Calculations on the etch step (*Ge)SiF3 + HF(g) → *GeH + SiF4(g) (HF breaking the last Si-Ge back bond; once the site has reacted with 2 F2) on Si0.5Ge0.5(100)-(2×1), with one F on each dimer atom (at a site where one Si atom starts bonded to F at 1.56, F at 1.59, F at 1.59, Ge at 2.36 Å, 1.22 nm² cell) with rev-vdW-DF2//r2SCAN+rVV10 (remark: r2SCAN+rVV10 missed its lab check on barriers; a higher saddle may lie on the way; one random arrangement of the alloy; other bonds change too; the saddle covers only a later part of the step) yield an activation barrier relative to the initial state of 1.63 eV and an E_TS relative to the separated reactants of 0.31 eV.
With ωB97M-V//r2SCAN+rVV10, we obtain for the reaction O-H* + AsH3 → O-AsH2* + H2 on amorphous SiO2 dried to 1.4 free OH per nm², with strained Si atoms exposed (1.45 nm² periodic slab model) (remark: r2SCAN+rVV10 missed its lab check on barriers; one patch of a glass that a learned potential made; the slab has a lower form) an activation barrier relative to the adsorbed state of 2.61 eV and an apparent activation energy relative to the separated reactants of 2.25 eV.
With HSE06-D3(BJ)//r2SCAN+rVV10, we obtain for the etch step (*Si)3Si• + CH3F(g) → (*Si)3SiF + CH3(g) (the dangling bond taking F from CH3F) on Si(111), with one F on each top Si atom (1.15 nm² cell) (remark: this method missed its lab check on barriers; its electronic state is in doubt; semilocal DFT tends to lower or remove radicals' barriers) an E_a from the adsorbed state of 0.75 eV, an E_TS relative to the separated reactants of 0.51 eV, a backward barrier from the adsorbed product state of 1.32 eV and an E_a,overall (largest rise from any state to a later one, incl. desorption) of 0.75 eV.
Calculations on the ligand transfer Cl* + H(Me2amd) → Me2amd* + HCl (Me2amd = N,N'-dimethylacetamidinate), which hands Me2amd to a top Cu atom (originally bonded to 4 Cl) on (001) CuCl2 (in-plane supercell area: 1.67 nm2) with rev-vdW-DF2//r2SCAN+rVV10 (remark: r2SCAN+rVV10 missed its lab check on barriers; a higher saddle may lie on the way; a lower magnetic state may exist; a lower path may exist; a surface atom is also pulled from its site; its electronic state is in doubt; the saddle may be that of another motion) yield an E_a from the adsorbed state of 1.69 eV, an E_TS relative to the separated reactants of 0.93 eV and a backward barrier from the adsorbed product state of 0.09 eV.
With ωB97M-V//r2SCAN+rVV10, we obtain for the etch step *Ni + *OH + HBr(g) → *Ni-Br + H2O(g) (HBr turning OH into H2O; once the site has reacted with 1 HBr) on bare NiO(100) surface (in-plane supercell area: 1.38 nm2) (remark: not checked against measurements; a barrierless path may exist; no Hubbard U) an E_a from the adsorbed state of 0.92 eV, an E_TS relative to the separated reactants of 0.35 eV and a backward barrier from the adsorbed product state of 0.15 eV.
With rev-vdW-DF2//r2SCAN+rVV10, we obtain for the reaction H2S → SH* + H* (dissociative adsorption) on Ru(0001) with a 0.25 ML p(2×2) O overlayer in hcp hollow sites (1.01 nm² simulation cell) (remark: r2SCAN+rVV10 missed its lab check on barriers) an E_a from the adsorbed state of 0.43 eV, a TS energy vs. separated reactants of -0.84 eV and a reverse activation barrier E_a(rev) of 0.14 eV.
With optB88-vdW//r2SCAN+rVV10, we obtain for the reaction [C4H9O3P]H* + MoCl5 → [C4H9O3P]MoCl4* + HCl at a full inhibitor layer of butylphosphonic acid (bound by BuPO3H2 → PC4H10O3* + ½ H2; 5.9 per nm²), less one molecule per cell, on bare Mo(110) (1.54 nm² cell) (remark: not checked against measurements; from a constrained structure, not a true saddle; the adsorbed precursor is ionized, so this holds only at about one per cell; the reference layer relaxed to a lower form) an activation barrier relative to the adsorbed state of 2.79 eV.
Calculations on the reaction N-H* + Hf(NEtMe)4 → N-Hf(NEtMe)3* + HNEtMe (first ligand exchange) on β-Si3N4 (0001) surface with NH2 and NH densities of 6.0 and 6.0 nm⁻², respectively (1.50 nm² simulation cell) with rev-vdW-DF2//r2SCAN+rVV10 (remark: r2SCAN+rVV10 missed its lab check on barriers) yield an E_a from the adsorbed state of 0.97 eV, a TS energy vs. separated reactants of 0.14 eV and a backward barrier from the adsorbed products of 0.34 eV.
With rev-vdW-DF2//r2SCAN+rVV10, we obtain for the reaction O-H* + SiH3(NSi2H6) → O-SiH3* + disilazane (first ligand exchange) on OH-terminated α-Al2O3(0001) with a bridging-OH coverage of 15.3 per nm² (1.37 nm² simulation cell) (remark: r2SCAN+rVV10 missed its lab check on barriers) an E_a from the adsorbed state of 0.82 eV, a TS energy vs. separated reactants of 0.27 eV, a backward barrier from the adsorbed products of 1.40 eV and an E_a,overall incl. desorption (largest energy increase from any state to a later one) of 0.82 eV.
Calculations on the etch step *Au + *Cl → AuCl(g) (the Au is an adatom, and takes Cl from the terrace) on Au(111) with 0.9 Cl per nm² on its terrace (1.16 nm² cell) with r2SCAN+rVV10 (remark: not checked against measurements; a higher saddle may lie on the way) yield an activation energy barrier of 0.04 eV, a backward barrier from the adsorbed product state of 0.25 eV and an E_a,overall (largest rise from any state to a later one, incl. desorption) of 2.76 eV.
Calculations on the ligand transfer F* + Zn(CH3)2 → CH3* + ZnF(CH3), which hands CH3 to a top Hf atom (originally bonded to 5 F and 1 O) on a-HfO2 surface, F surface density 6.7 nm⁻² (in-plane supercell area: 1.19 nm2) with rev-vdW-DF2//r2SCAN+rVV10 (remark: r2SCAN+rVV10 missed its lab check on barriers; a higher saddle may lie on the way; a lower path may exist; one patch of a glass that a learned potential made; the barrier may be largely the molecule's release from another site; the surface is metastable, as it has a lower form) yield an E_a from the adsorbed state of 1.22 eV, an E_TS relative to the separated reactants of 0.59 eV, a backward barrier from the adsorbed product state of 0.27 eV and an E_a,overall (largest rise from any state to a later one, incl. desorption) of 1.78 eV.
Calculations on the reaction MoOCl4 → MoOCl3* + Cl* on bare TiN(100) (1.16 nm² cell) with rev-vdW-DF2//r2SCAN+rVV10 (remark: r2SCAN+rVV10 missed its lab check on barriers; other bonds change too; the adsorbed molecule has a nearly broken bond) yield an activation barrier relative to the adsorbed state of 0.57 eV.